{"formula": "monoclinic hafnium oxide", "case": "complex formed by Hf-site Si and an O vacancy defect, charge -2, on the O site with 3 Hf at 2.04 to 2.14 Å, atom: Hf with 6 O at 2.04 to 2.27 Å and 1 Si at 2.81 Å, 2.2 Å from the defect", "xc": "r2SCAN ΔSCF", "remark": "such values missed their lab check, which had only other elements; the frozen core may make Hf's shifts 10 to 20% too large", "Hf 4f XPS chemical shift relative to the defect-free host [eV]": -1.39, "initial-state term of ΔE_B(Hf 4f) (defective minus perfect crystal) [eV]": -0.72, "screening contribution to the Hf 4f binding-energy shift with respect to the pristine crystal [eV]": -0.67}
{"formula": "monoclinic HfO2(010) between Pt(111) electrodes", "case": "Hf atom (bonded to 5 O at 1.96 to 2.69 Å and 1 Pt at 2.62 Å; 2.5 Å into the monoclinic HfO2(010) from the electrode's outer plane) in a stack", "xc": "PBEsol ΔSCF on r2SCAN geometries", "remark": "atoms' shifts narrowly missed their lab check; one small model of the interface; the shift's zero is unsure by a few tenths of an eV; the frozen core made Hf's shifts 21% too large in test molecules", "Hf 4f CLS vs. mean BE in m-HfO2(010) at 3–5.5 Å from the metal [eV]": -0.64, "initial-state Hf 4f CLS vs. the mean line in m-HfO2(010) 3–5.5 Å from the metal [eV]": -0.18, "Hf 4f core-level shift (CLS), final-state part only, relative to the mean BE 3–5.5 Å from the metal in the monoclinic HfO2(010) layer [eV]": -0.46}
{"formula": "amorphous HfO2 on amorphous Al2O3", "case": "Hf atom (bonded to 1 H at 1.98 Å and 6 O at 2.03 to 2.30 Å; bonded to the added H; 5.7 Å into the amorphous HfO2 from the interface) at interstitial H (charge -1; 4.2 Å into the amorphous HfO2 from the interface) in a stack", "xc": "r2SCAN ΔSCF on HSE06 geometries", "remark": "atoms' shifts narrowly missed their lab check; one small model of the interface; includes a wider rearrangement of the stack; the frozen core made Hf's shifts 21% too large in test molecules", "Hf 4f core-level shift (CLS) referenced to the same atom in the defect-free cell [eV]": -0.23}
{"formula": "HfZrO4 (HZO)", "sg": "Pc", "case": "complex formed by O-site C and O-site F, polar orthorhombic phase, Hf and Zr in alternate (001) planes, charge -3, on the O site with 2 Hf at 2.12 to 2.24 Å and 2 Zr at 2.15 to 2.26 Å and the O site with 2 Hf at 2.04 to 2.13 Å and 1 Zr at 2.17 Å, atom: Hf with 5 O at 2.08 to 2.28 Å, 1 C at 2.11 Å and 1 F at 2.43 Å, 2.1 Å from the defect", "xc": "PBEsol ΔSCF on r2SCAN geometries", "remark": "such values missed their lab check, which had only other elements; the frozen core may make Hf's shifts 10 to 20% too large", "Hf 4f XPS chemical shift relative to the defect-free host [eV]": -1.09}
{"formula": "interface model of monoclinic HfO2(001) on a-SiO2", "case": "Hf atom (bonded to 6 O at 1.94 to 2.20 Å; 2.1 Å from the defect's centre; 1.2 Å into the monoclinic HfO2 from the interface) at an O vacancy with added 2 H (charge +4; 1.6 Å into the monoclinic HfO2 from the interface) in a stack", "xc": "r2SCAN ΔSCF on HSE06 geometries", "remark": "atoms' shifts narrowly missed their lab check; one small model of the interface; the passivant doesn't stay bonded at the defect; a final state kept from drawing electrons into an empty level; the frozen core made Hf's shifts 21% too large in test molecules", "Hf 4f core-level shift (CLS) referenced to the same atom in the defect-free cell [eV]": 1.61}
{"formula": "orthorhombic Hf0.5Zr0.5O2(100) on amorphous SiO2", "case": "Hf atom (bonded to 7 O at 1.93 to 2.26 Å; 2.7 Å from the defect's centre; 1.3 Å into the orthorhombic Hf0.5Zr0.5O2 from the interface) at interstitial H (charge +1; 4.0 Å into the orthorhombic Hf0.5Zr0.5O2 from the interface) in a stack", "xc": "r2SCAN ΔSCF on HSE06 geometries", "remark": "atoms' shifts narrowly missed their lab check; one small model of the interface; the alloy is an ordered stand-in; the frozen core made Hf's shifts 21% too large in test molecules", "Hf 4f core-level shift (CLS) referenced to the same atom in the defect-free cell [eV]": 0.24}
{"formula": "m-phase HfO2(010) film between TiN(001) contacts with 7.5 added oxygen atoms per square nanometer", "case": "Hf atom (bonded to 7 O at 2.01 to 2.23 Å; 3.4 Å from the defect's centre; 3.7 Å into the monoclinic HfO2(010) from the electrode's outer plane) at La on Hf's site (3.0 Å into the monoclinic HfO2(010) from the electrode's outer plane) in a stack", "xc": "LAK ΔSCF on r2SCAN geometries", "remark": "atoms' shifts narrowly missed their lab check; one small model of the interface; includes a wider rearrangement of the stack; the frozen core made Hf's shifts 21% too large in test molecules", "Hf 4f core-level shift (CLS) referenced to the same atom in the defect-free cell [eV]": -0.70}
{"formula": "amorphous HfO2 on an amorphous InGaZnO4 substrate", "case": "Hf atom (bonded to 6 O at 2.02 to 2.27 Å and 1 F at 2.19 Å; bonded to the added F; 2.2 Å into the amorphous HfO2 from the interface) at an O vacancy with added 2 F (charge +2; 0.9 Å into the amorphous HfO2 from the interface) in a stack", "xc": "r2SCAN ΔSCF on HSE06 geometries", "remark": "atoms' shifts narrowly missed their lab check; one small model of the interface; includes a wider rearrangement of the stack; atoms move off their sites; the frozen core made Hf's shifts 21% too large in test molecules", "Hf 4f core-level shift (CLS) referenced to the same atom in the defect-free cell [eV]": 0.26}